Computed values

Crystal, Symmetry, Functional, net spin moment [Bohr magnetons per atom]
trigonal Ta2MoO6, P-31m, r²SCAN+U, 0.00
triclinic Ag2VO2(AsO4), P-1, r2SCAN, 0.00
tetragonal germanium disulfide, P42/nmc, HSE06+D3, 0.00
rhombohedral Bi4SeS2, R-3m, r²SCAN+D4, 0.00
MgAgSb, F-43m, r2SCAN, 0.00
trigonal CsTl2Bi2Br9, P-3m1, r²SCAN+rVV10, 0.00
Sr3Co(CN)3, P63/m, r²SCAN+rVV10, 0.00
orthorhombic RhSn11O24, Pmmm, r2SCAN, 0.00